When orthorhombic BFCl2 in Cmcm, No. 63 (under an applied pressure of 3 GPa) is calculated with rVV10, the volume is 17.8 Å³ per atom.